Relaxed structures from a DFT study of IrF6 adsorbed on Ir(211) precovered with 7.3 NH per nm²

They can include metastable forms and reference structures, such as a clean host or a free molecule. Learned potentials proposed many of the starting structures, and made any amorphous part.

A slab (F6H8Ir73N8, net moment 1.5 μB), relaxed in rev-vdW-DF2 with the first 36 atoms held:
95
Lattice="10.5678 0 0 -2.1136 10.3543 0 0 0 27.5" pbc="T T F"
Ir 9.511 0.863 6
Ir 7.397 2.589 6
Ir 5.284 4.314 6
Ir 3.17 6.04 6
Ir 1.057 7.766 6
Ir -1.057 9.492 6
Ir 3.523 0 6.788
Ir 1.409 1.726 6.788
Ir -0.705 3.451 6.788
Ir 7.75 5.177 6.788
Ir 5.636 6.903 6.788
Ir 3.523 8.629 6.788
Ir 5.988 0.863 7.575
Ir 3.875 2.589 7.575
Ir 1.761 4.314 7.575
Ir -0.352 6.04 7.575
Ir 8.102 7.766 7.575
Ir 5.988 9.492 7.575
Ir 0 0 8.363
Ir 8.454 1.726 8.363
Ir 6.341 3.451 8.363
Ir 4.227 5.177 8.363
Ir 2.114 6.903 8.363
Ir 0 8.629 8.363
Ir 2.466 0.863 9.151
Ir 0.352 2.589 9.151
Ir 8.806 4.314 9.151
Ir 6.693 6.04 9.151
Ir 4.579 7.766 9.151
Ir 2.466 9.492 9.151
Ir 7.045 0 9.938
Ir 4.932 1.726 9.938
Ir 2.818 3.451 9.938
Ir 0.705 5.177 9.938
Ir -1.409 6.903 9.938
Ir 7.045 8.629 9.938
Ir 9.506 0.843 10.713
Ir 7.378 2.583 10.708
Ir 5.276 4.302 10.71
Ir 3.157 6.036 10.699
Ir 1.057 7.747 10.715
Ir -1.072 9.483 10.712
Ir 1.409 1.715 11.45
Ir 9.842 3.42 11.483
Ir 7.75 5.173 11.453
Ir 5.612 6.879 11.492
Ir 3.52 8.626 11.455
Ir 1.391 10.325 11.494
Ir 1.777 4.324 12.246
Ir 5.981 0.859 12.309
Ir 3.89 2.574 12.291
Ir -0.352 6.051 12.283
Ir 8.093 7.773 12.306
Ir 5.994 9.486 12.318
Ir 8.433 1.709 13.031
Ir 4.207 5.172 13.061
Ir -0.012 8.612 13.071
Ir 6.308 3.418 13.205
Ir 2.096 6.871 13.213
Ir 8.416 10.339 13.2
Ir 2.478 0.844 13.836
Ir 0.375 2.658 13.825
Ir 8.796 4.301 13.819
Ir 6.676 6.054 13.817
Ir 4.59 7.759 13.827
Ir 2.443 9.503 13.834
Ir 2.789 3.555 14.606
Ir 0.714 5.086 14.637
Ir 7.064 0.104 14.71
Ir 4.878 1.738 14.748
Ir -1.313 6.949 14.717
Ir 7.051 8.588 14.724
N 0.73 0.939 14.817
N 7.056 4.373 14.825
N 2.852 7.811 14.847
H 0.479 0.779 15.812
H 6.941 4.103 15.811
H 2.639 7.545 15.816
N 6.258 9.822 15.937
N 6.215 1.215 16.004
F 8.95 2.598 16.002
N 3.914 2.943 15.967
N -0.128 6.042 16.006
N 8.313 7.967 16.021
H 6.664 10.239 16.801
H 6.586 1.546 16.924
H -0.422 5.693 16.944
H 3.991 3.065 16.984
H 8.476 8.201 17.009
F 0.691 3.248 17.302
F 10.101 0.781 17.591
Ir 9.508 2.653 17.841
F 8.945 4.513 17.914
F 7.695 2.038 18.246
F 9.998 2.635 19.657

A slab (F6H8Ir73N8, net moment 1.5 μB), relaxed in rev-vdW-DF2 with the first 36 atoms held:
95
Lattice="10.5678 0 0 -2.1136 10.3543 0 0 0 27.5" pbc="T T F"
Ir 9.511 0.863 6
Ir 7.397 2.589 6
Ir 5.284 4.314 6
Ir 3.17 6.04 6
Ir 1.057 7.766 6
Ir -1.057 9.492 6
Ir 3.523 0 6.788
Ir 1.409 1.726 6.788
Ir -0.705 3.451 6.788
Ir 7.75 5.177 6.788
Ir 5.636 6.903 6.788
Ir 3.523 8.629 6.788
Ir 5.988 0.863 7.575
Ir 3.875 2.589 7.575
Ir 1.761 4.314 7.575
Ir -0.352 6.04 7.575
Ir 8.102 7.766 7.575
Ir 5.988 9.492 7.575
Ir 0 0 8.363
Ir 8.454 1.726 8.363
Ir 6.341 3.451 8.363
Ir 4.227 5.177 8.363
Ir 2.114 6.903 8.363
Ir 0 8.629 8.363
Ir 2.466 0.863 9.151
Ir 0.352 2.589 9.151
Ir 8.806 4.314 9.151
Ir 6.693 6.04 9.151
Ir 4.579 7.766 9.151
Ir 2.466 9.492 9.151
Ir 7.045 0 9.938
Ir 4.932 1.726 9.938
Ir 2.818 3.451 9.938
Ir 0.705 5.177 9.938
Ir -1.409 6.903 9.938
Ir 7.045 8.629 9.938
Ir 9.508 0.851 10.709
Ir 7.383 2.58 10.704
Ir 5.275 4.306 10.71
Ir 3.156 6.034 10.704
Ir 1.054 7.754 10.713
Ir -1.065 9.491 10.703
Ir 3.525 8.63 11.445
Ir 1.413 1.719 11.452
Ir 9.85 3.421 11.486
Ir 7.743 5.168 11.463
Ir 5.636 6.866 11.526
Ir 1.401 10.334 11.483
Ir 5.978 0.862 12.315
Ir 3.883 2.577 12.286
Ir 1.766 4.333 12.268
Ir -0.352 6.047 12.264
Ir 8.127 7.784 12.26
Ir 5.989 9.489 12.297
Ir 8.438 1.708 13.052
Ir 4.202 5.171 13.051
Ir -0.02 8.625 13.077
Ir 6.294 3.43 13.165
Ir 2.086 6.877 13.209
Ir 8.422 10.315 13.182
Ir 2.478 0.844 13.825
Ir 8.817 4.25 13.841
Ir 4.519 7.773 13.806
Ir 2.437 9.5 13.836
Ir 0.353 2.64 13.859
Ir 6.678 6.068 13.935
Ir 2.782 3.529 14.604
Ir 0.702 5.099 14.624
Ir 7.001 8.618 14.639
Ir 7.146 0.112 14.733
Ir 4.882 1.711 14.742
Ir -1.341 6.936 14.69
N 0.724 0.903 14.808
N 7.063 4.284 14.801
N 2.803 7.813 14.858
N 7.467 6.96 15.627
H 0.499 0.641 15.776
H 6.813 4.069 15.777
H 2.652 7.51 15.841
N 3.942 2.96 15.936
N -0.025 6.242 15.932
N 6.141 1.095 16.036
N 6.234 9.67 16.036
F 4.693 5.841 16.06
H 7.174 6.668 16.595
H 4.159 3.374 16.881
H 0.213 6.396 16.922
H 5.909 9.306 16.952
H 6.185 1.139 17.061
F 4.553 8.177 17.528
F 2.555 6.404 17.554
Ir 4.462 6.272 17.916
F 6.413 6.169 18.053
F 4.374 4.345 18.23
F 4.25 6.646 19.746

A slab (F6H8Ir73N8), relaxed in rev-vdW-DF2 with the first 36 atoms held:
95
Lattice="10.5678 0 0 -2.1136 10.3543 0 0 0 27.5" pbc="T T F"
Ir 9.511 0.863 6
Ir 7.397 2.589 6
Ir 5.284 4.314 6
Ir 3.17 6.04 6
Ir 1.057 7.766 6
Ir -1.057 9.492 6
Ir 3.523 0 6.788
Ir 1.409 1.726 6.788
Ir -0.705 3.451 6.788
Ir 7.75 5.177 6.788
Ir 5.636 6.903 6.788
Ir 3.523 8.629 6.788
Ir 5.988 0.863 7.575
Ir 3.875 2.589 7.575
Ir 1.761 4.314 7.575
Ir -0.352 6.04 7.575
Ir 8.102 7.766 7.575
Ir 5.988 9.492 7.575
Ir 0 0 8.363
Ir 8.454 1.726 8.363
Ir 6.341 3.451 8.363
Ir 4.227 5.177 8.363
Ir 2.114 6.903 8.363
Ir 0 8.629 8.363
Ir 2.466 0.863 9.151
Ir 0.352 2.589 9.151
Ir 8.806 4.314 9.151
Ir 6.693 6.04 9.151
Ir 4.579 7.766 9.151
Ir 2.466 9.492 9.151
Ir 7.045 0 9.938
Ir 4.932 1.726 9.938
Ir 2.818 3.451 9.938
Ir 0.705 5.177 9.938
Ir -1.409 6.903 9.938
Ir 7.045 8.629 9.938
Ir 9.508 0.857 10.706
Ir 7.386 2.577 10.703
Ir 5.277 4.303 10.703
Ir 3.171 6.032 10.712
Ir 1.054 7.761 10.707
Ir -1.055 9.484 10.7
Ir 1.379 1.728 11.52
Ir -0.701 3.46 11.453
Ir 7.752 5.15 11.508
Ir 5.632 6.911 11.453
Ir 3.521 8.616 11.495
Ir 1.418 10.349 11.454
Ir 6 0.876 12.291
Ir 3.87 2.594 12.306
Ir 1.784 4.326 12.259
Ir -0.334 6.055 12.254
Ir 8.094 7.76 12.294
Ir 6.001 9.487 12.278
Ir 8.456 10.34 13.049
Ir 8.42 1.693 13.092
Ir 6.314 3.424 13.079
Ir 2.063 6.851 13.1
Ir 4.214 5.151 13.177
Ir -0.025 8.582 13.16
Ir 2.488 0.842 13.802
Ir 6.655 6.055 13.773
Ir 8.719 4.325 13.896
Ir 4.522 7.694 13.948
Ir 2.461 9.452 13.888
Ir 0.376 2.47 13.982
Ir 4.957 1.748 14.609
Ir 2.822 3.417 14.601
Ir 0.677 5.192 14.638
Ir 9.093 6.904 14.643
Ir 4.883 10.325 14.621
N 9.085 2.529 14.745
Ir 7.25 8.846 14.755
N 0.659 9.504 14.815
N 4.997 5.966 14.857
N 3.685 8.864 15.369
N 1.127 3.469 15.597
N 9.472 5.213 15.599
H 8.715 2.32 15.687
H 4.786 5.595 15.798
H 0.42 9.245 15.781
N 6.278 10.059 15.907
F 6.923 3.328 16.021
N 8.437 8.037 16.061
H 3.425 8.646 16.339
F 3.828 4.04 16.387
F 4.531 0.948 16.499
H 9.204 4.904 16.544
H 1.01 3.247 16.596
H 6.235 10.169 16.929
H 8.192 7.768 17.023
Ir 5.318 2.769 17.099
F 6.642 1.619 17.896
F 5.852 4.393 17.937
F 3.965 2.446 18.413

A slab (F6H8Ir73N8, net moment 1.2 μB), relaxed in rev-vdW-DF2 with the first 36 atoms held:
95
Lattice="10.5678 0 0 -2.1136 10.3543 0 0 0 27.5" pbc="T T F"
Ir 9.511 0.863 6
Ir 7.397 2.589 6
Ir 5.284 4.314 6
Ir 3.17 6.04 6
Ir 1.057 7.766 6
Ir -1.057 9.492 6
Ir 3.523 0 6.788
Ir 1.409 1.726 6.788
Ir -0.705 3.451 6.788
Ir 7.75 5.177 6.788
Ir 5.636 6.903 6.788
Ir 3.523 8.629 6.788
Ir 5.988 0.863 7.575
Ir 3.875 2.589 7.575
Ir 1.761 4.314 7.575
Ir -0.352 6.04 7.575
Ir 8.102 7.766 7.575
Ir 5.988 9.492 7.575
Ir 0 0 8.363
Ir 8.454 1.726 8.363
Ir 6.341 3.451 8.363
Ir 4.227 5.177 8.363
Ir 2.114 6.903 8.363
Ir 0 8.629 8.363
Ir 2.466 0.863 9.151
Ir 0.352 2.589 9.151
Ir 8.806 4.314 9.151
Ir 6.693 6.04 9.151
Ir 4.579 7.766 9.151
Ir 2.466 9.492 9.151
Ir 7.045 0 9.938
Ir 4.932 1.726 9.938
Ir 2.818 3.451 9.938
Ir 0.705 5.177 9.938
Ir -1.409 6.903 9.938
Ir 7.045 8.629 9.938
Ir 9.497 0.847 10.702
Ir 7.38 2.574 10.704
Ir 5.28 4.309 10.707
Ir 3.17 6.028 10.691
Ir 1.045 7.765 10.692
Ir -1.067 9.487 10.703
Ir 7.753 5.18 11.44
Ir 3.49 0.007 11.498
Ir 1.403 1.716 11.465
Ir 9.866 3.423 11.523
Ir 5.648 6.877 11.514
Ir 3.526 8.618 11.469
Ir 5.997 0.872 12.29
Ir 3.886 2.609 12.266
Ir 1.774 4.328 12.261
Ir -0.355 6.043 12.272
Ir 8.131 7.778 12.27
Ir 5.982 9.491 12.297
Ir 8.449 1.718 13.067
Ir 4.183 5.183 13.094
Ir 2.119 6.913 13.059
Ir 0.025 8.623 13.08
Ir 8.421 10.299 13.132
Ir 6.289 3.431 13.166
Ir 8.764 4.292 13.81
Ir 4.512 7.757 13.788
Ir 2.468 9.442 13.76
Ir 0.264 2.614 13.94
Ir 6.673 6.049 13.922
Ir 2.485 0.783 13.968
Ir 4.932 1.676 14.63
Ir 2.867 3.513 14.634
Ir 0.723 5.271 14.609
Ir 6.986 8.62 14.633
Ir 7.112 0.065 14.72
Ir -1.356 6.978 14.716
N 0.636 0.814 14.784
N 7.022 4.279 14.819
N 3.222 1.779 15.612
N 1.082 3.582 15.562
N 7.437 6.958 15.602
H 0.389 0.517 15.736
H 6.738 4.087 15.791
F 3.872 7.241 15.795
N 0.092 6.546 15.874
N 6.121 1.099 16.018
N 6.106 9.551 16.06
H 7.066 6.613 16.518
H 3.025 1.587 16.603
H 0.949 3.386 16.564
H 0.553 6.861 16.751
H 5.953 0.875 17.008
F 3.315 4.652 16.951
H 5.752 9.138 16.951
F 5.849 5.667 17.27
Ir 4.033 6.359 17.578
F 2.223 7.002 17.841
F 4.802 8.05 18.151
F 4.1 5.633 19.322

A slab (F6H8Ir73N8), relaxed in rev-vdW-DF2 with the first 36 atoms held:
95
Lattice="10.5678 0 0 -2.1136 10.3543 0 0 0 27.5" pbc="T T F"
Ir 9.511 0.863 6
Ir 7.397 2.589 6
Ir 5.284 4.314 6
Ir 3.17 6.04 6
Ir 1.057 7.766 6
Ir -1.057 9.492 6
Ir 3.523 0 6.788
Ir 1.409 1.726 6.788
Ir -0.705 3.451 6.788
Ir 7.75 5.177 6.788
Ir 5.636 6.903 6.788
Ir 3.523 8.629 6.788
Ir 5.988 0.863 7.575
Ir 3.875 2.589 7.575
Ir 1.761 4.314 7.575
Ir -0.352 6.04 7.575
Ir 8.102 7.766 7.575
Ir 5.988 9.492 7.575
Ir 0 0 8.363
Ir 8.454 1.726 8.363
Ir 6.341 3.451 8.363
Ir 4.227 5.177 8.363
Ir 2.114 6.903 8.363
Ir 0 8.629 8.363
Ir 2.466 0.863 9.151
Ir 0.352 2.589 9.151
Ir 8.806 4.314 9.151
Ir 6.693 6.04 9.151
Ir 4.579 7.766 9.151
Ir 2.466 9.492 9.151
Ir 7.045 0 9.938
Ir 4.932 1.726 9.938
Ir 2.818 3.451 9.938
Ir 0.705 5.177 9.938
Ir -1.409 6.903 9.938
Ir 7.045 8.629 9.938
Ir 9.506 0.861 10.709
Ir 7.386 2.574 10.699
Ir 5.283 4.302 10.702
Ir 3.171 6.034 10.714
Ir 1.056 7.756 10.717
Ir -1.058 9.478 10.705
Ir 5.646 6.895 11.445
Ir 1.407 10.348 11.446
Ir 1.363 1.723 11.526
Ir 9.859 3.447 11.453
Ir 7.75 5.157 11.46
Ir 3.524 8.624 11.457
Ir 5.981 0.861 12.305
Ir 3.863 2.593 12.3
Ir 1.796 4.328 12.266
Ir -0.346 6.047 12.303
Ir 8.109 7.769 12.3
Ir 5.99 9.457 12.283
Ir 8.417 1.688 13.124
Ir 6.328 3.431 13.067
Ir 8.438 10.331 13.062
Ir 4.232 5.118 13.178
Ir 2.074 6.837 13.162
Ir -0.053 8.597 13.169
Ir 2.475 0.862 13.809
Ir 8.773 4.339 13.785
Ir 6.751 6.029 13.776
Ir 4.644 7.73 13.924
Ir 2.502 9.497 13.919
Ir 0.347 2.483 13.992
Ir 4.947 1.72 14.598
Ir 2.793 3.404 14.611
Ir 4.907 10.34 14.577
Ir 0.655 5.118 14.66
N 9.055 2.618 14.768
N 5.068 5.96 14.813
Ir 9.138 6.886 14.755
N 2.834 7.721 14.792
Ir 7.12 8.771 14.752
N 0.667 9.537 14.806
N 1.091 3.407 15.636
H 8.699 2.424 15.717
F 6.746 3.603 15.685
H 4.905 5.649 15.785
H 2.597 7.455 15.756
H 0.46 9.279 15.778
N -0.11 6.218 16.04
N 8.297 8.023 16.047
N 6.102 9.946 15.958
F 3.743 4.042 16.415
F 4.632 1.047 16.546
H 0.992 3.151 16.628
H 6.238 10.334 16.901
Ir 5.387 2.918 17.001
H -0.32 5.955 17.013
H 8.318 8.046 17.072
F 6.934 1.914 17.612
F 5.901 4.612 17.717
F 4.285 2.552 18.516
